inward diffusion of O at the Pd(111) surface, the most weakly bound atom of an adsorbed layer of 10.1 O atoms/nm² (6 per cell), with the others left on the surface, from its most stable site on the surface to that up to 2.15 Å deep | rev-vdW-DF2 (remark: not checked against measurements; the highest saddle may be that of a move along the surface; the saddle leads to a state with another adatom moved) | overall barrier (without zero-point energy) 0.77 eV
Ru(10$\bar{1}$0) with a terrace O coverage of 1.1 nm⁻², etch step *Ru + *O → RuO(g) (the Ru is an adatom, and takes O from the terrace), 0.92 nm² cell | rev-vdW-DF2//r²SCAN+rVV10 (remark: not checked against measurements; its electronic state is in doubt; r2SCAN+rVV10's magnetism here may be an artefact; the open-shell product is less sure) | overall barrier (largest rise from any state to a later one, desorption included) 6.51 eV
inward migration of atomic hydrogen at the (100) surface of rhodium, the most weakly bound atom of an adsorbed layer of 10.4 H atoms/nm² (6 per cell), with the others left on the surface, from its most stable site on the surface to that up to 2.15 Å deep | rev-vdW-DF2 (remark: not checked against measurements; the saddle leads to a state with another adatom moved) | overall barrier (without zero-point energy) 1.10 eV | zero-point correction to the barrier 0.01 eV | rate prefactor (300 °C) 6.5e+12 s⁻¹
LiF(100), ligand transfer F* + SiI4 → I* + SiFI3, which hands I to a top Li atom (originally bonded to 5 F), 1.18 nm² cell | HSE06-D3(BJ)//r²SCAN+rVV10 (remark: r2SCAN+rVV10 missed its lab check on barriers; the product has a lower form) | overall barrier (largest rise from any state to a later one, desorption included) 2.04 eV
Ge(100)-(2×1), with one H on each dimer atom, etch step (*Ge)2(*GeH)Ge• + CF3I(g) → (*Ge)2(*GeH)GeI + CF3(g) (the dangling bond taking I from CF3I), 1.28 nm² cell | rev-vdW-DF2//r²SCAN+rVV10 (remark: r2SCAN+rVV10 missed its lab check on barriers; no saddle was found; semilocal DFT tends to lower or remove radicals' barriers; the barrier from the intact adsorbed state is unknown) | overall barrier (largest rise from any state to a later one, desorption included) 0.16 eV
diffusion of subsurface O toward the Pt(111) surface, the most weakly bound atom of an adsorbed layer of 4.2 O atoms/nm² (2 per cell), with the others left on the surface, from its most stable site up to 2.15 Å deep to that on the surface | rev-vdW-DF2 (remark: not checked against measurements) | overall barrier (without zero-point energy) 0.15 eV | zero-point correction to the barrier -0.02 eV | rate prefactor (300 °C) 7.2e+12 s⁻¹
α-AlF$_3$(01$\bar{1}$2) (CN = 5 site), ligand transfer F* + SOCl2 → Cl* + SOFCl, which hands Cl to a top Al atom (originally bonded to 5 F), 1.92 nm² cell | HSE06-D3(BJ)//r²SCAN+rVV10 (remark: r2SCAN+rVV10 missed its lab check on barriers; a higher saddle may lie on the way; a lower path may exist; the barrier may be largely the molecule's release from another site; the ligand ends on another atom) | overall barrier (largest rise from any state to a later one, desorption included) 1.75 eV
in-diffusion of H at ferromagnetic Co(0001), the most weakly bound atom of an adsorbed layer of 14.7 H atoms/nm² (7 per cell), with the others left on the surface, from its most stable site on the surface to that up to 2.15 Å deep | r²SCAN+rVV10 on rescaled rev-vdW-DF2 geometries (remark: not checked against measurements; the saddle leads to a state with another adatom moved) | overall barrier (without zero-point energy) 0.88 eV
outward diffusion of H at the Si/Ti-terminated C54-TiSi$_2$(131) surface, axes a < b < c, 1.4 H atoms/nm², from its most stable site up to 2.15 Å deep to that on the surface | BEEF-vdW on rescaled rev-vdW-DF2 geometries (remark: not checked against measurements) | overall barrier (without zero-point energy) 0.19 eV